Calculated properties

With rev-vdW-DF2, we obtain for the band of the rock of CH3 bonded to Si (the highest in wavenumber of 3 such; 3 modes per cell) at the reacting site after the step Si-H* + SiMe3(NMe2) → Si-SiMe3* + HNMe2 on (111) face of silicon with one hydrogen atom chemisorbed on each outermost atom (1.2 nm² surface cell) (remark: not checked against measurements; the product may have lower forms) an infrared intensity per cell for polarization perpendicular to the surface of 62 km/mol.